Calculated properties

We ran PBEsol on CrPbO<sub>4</sub> [Cmmm] (under biaxial strain of +0.5% in the (001) plane) and found that its longest distance from Pb to its first shell of neighbours is 2.221 Å and its strain normal to the (001) plane is -0.370 %.

We ran PBEsol on CoNi3Si4 [Pm] (+3% biaxial strain in the (100) plane) and found that its longest distance from Ni to its first shell of neighbours is 2.802 Å and its strain normal to the (100) plane is -2.651 %.